Calculated properties

1. TaMnGe (Pnma): r2SCAN meta-GGA mean Bader charge (Ta) 1.05 e, mean Bader charge (Mn) 0.18 e, mean Bader charge (Ge) -1.22 e
2. Cd3AsCl3 (Pnma): r2SCAN+rVV10 mean Bader charge (Cd) 0.88 e, mean Bader charge (As) -0.64 e, mean Bader charge (Cl) -0.67 e
3. La2PN (P2/c): r2SCAN meta-GGA mean Bader charge (La) 1.74 e, mean Bader charge (P) -1.74 e, mean Bader charge (N) -1.74 e
4. CsGdZnSe3 (Cmcm): r2SCAN+rVV10 mean Bader charge (Cs) 0.81 e, mean Bader charge (Gd) 1.86 e, mean Bader charge (Zn) 0.73 e, mean Bader charge (Se) -1.13 e